Simulation summary

We ran DFT-HSE06 on the cesium tungsten fluoride Cs$_4$WF$_{10}$ (I4, tetragonal) and found that its theoretical E$_g$ is 3.85 eV. We ran DFT-HSE06 on O$_8$P$_2$SnZr (C2/m, monoclinic) and found that its theoretical E$_g$ is 4.94 eV. When the calcium magnesium tungsten oxide Ca$_2$MgWO$_6$ (I4/m, tetragonal) is calculated with DFT-HSE06, the theoretical E$_g$ is 4.71 eV. We ran DFT-HSE06 on the cesium rubidium osmium oxide CsRbOsO$_4$ (I$\bar{4}$, tetragonal) and found that its theoretical E$_g$ is 2.87 eV. When the cadmium selenide CdSe (Pm$\bar{3}$n, cubic) is calculated with r2SCAN+rVV10, the theoretical E$_g$ is 1.17 eV. In experiments on CdSe (phase not stated), the band gap is 1.73 eV (bulk (large) crystals). We ran DFT-HSE06 on the gadolinium silver oxide Gd$_3$AgO$_6$ (P$\bar{1}$, triclinic) and found that its theoretical E$_g$ is 2.31 eV. When C$_6$H$_{10}$O (P2$_1$2$_1$2$_1$, orthorhombic) is calculated with DFT-HSE06, the theoretical E$_g$ is 5.40 eV. When the rubidium aluminum fluoride RbAl$_2$F$_7$ (P2/m, monoclinic) is calculated with DFT-HSE06, the theoretical E$_g$ is 9.22 eV. We ran DFT-HSE06 on RbCmS$_4$ (P4/nbm, tetragonal) and found that its theoretical E$_g$ is 2.11 eV. We ran DFT-HSE06 on the barium bismuth oxide Ba$_8$Bi$_{10}$O$_{27}$ (R$\bar{3}$, rhombohedral) and found that its theoretical E$_g$ is 0.00 eV. When the barium niobium tungsten oxide Ba$_2$NbWO$_6$ (Fm$\bar{3}$m, cubic) is calculated with DFT-HSE06, the theoretical E$_g$ is 0.35 eV. When the scandium oxide Sc$_6$O (Pnma, orthorhombic) is calculated with DFT-r2SCAN, the theoretical E$_g$ is 0.00 eV.